Computed values

- sinoite (disilicon dinitride oxide), v_{N}–O_{N} center, most stable configuration of each charge state: hybrid DFT (HSE06) (remark: the supercell may bias an open shell's anisotropy; not checked against measurements) lowest principal value of the elastic dipole (positive if it expands the crystal) (charge -1, Fermi level at the valence band top) -8.0 eV, middle principal value of the elastic dipole (positive if it expands the crystal) (charge -1, Fermi level at the valence band top) 2.3 eV, highest principal value of the elastic dipole (positive if it expands the crystal) (charge -1, Fermi level at the valence band top) 14.7 eV